crystal, space group, system, functional, remark, calculated VBM–CBM gap [eV], experimental value
zincblende BeSe, No. 216, under biaxial strain of +1.5% in the (001) plane, DFT-r2SCAN, -, 2.95, unstrained BeSe (F-43m): band gap 4.0 eV
Hg4 Mg1 Se1 Te4, No. 44, under 2 GPa pressure, GAM, -, 0.00, -
Al1 Ga1 In2 S4, No. 5, -, DFT-r2SCAN, doubtful: this method may have relaxed the cell to another structure than the given one, 1.68, -
Cd1 Mg1 Se3 Zn1, No. 186, -, N12-SX, -, 2.17, -
Li1 O8, No. 8, applied [010]–[100] shear of +1.5%, DFT-r2SCAN, -, 0.00, -
Ca1 Mg1 O2, No. 166, under biaxial strain of -1.6% in the (0001) plane, DFT-PBEsol, -, 4.33, -
Al2 Ca3 O6, No. 139, under 6 GPa pressure, PBEsol0, -, 5.06, -
Al1 N1 Zr2, No. 166, at the lattice parameters of Ti₂AlN, DFT-HSE06, -, 0.00, -
CdHgSTe, R3m, "-3.6% biaxial strain in the (10-10) plane, other dimensions held", HISS, -, 0.19, -
YCd2SbO6, R3, +1.5% shear strain between [0001] and [11-20], ωB97X, -, 8.47, -
infinite-layer CaCuO₂, -, -, PBEsol+D4, -, 0.00, band gap 1.5 eV
In1 N4 Sc2 Y1, No. 123, under biaxial strain of -1% in the (001) plane, DFT-HSE06, -, 1.26, -
La1 Mg1 Pd2 Zn1, No. 119, -, DFT-r2SCAN, -, 0.00, -
Cu1 In3 P2 Te2, No. 115, -, LDA (VWN), -, 0.00, -
Ag1 Ga1 Mn2 Te4, No. 121, at the lattice parameters of AgMn₂InTe₄, DFT-PBEsol, -, 0.87, -
KNa2BiBr6, R3, "+1.6% biaxial strain in the (0001) plane, other dimensions held", HISS, -, 4.86, -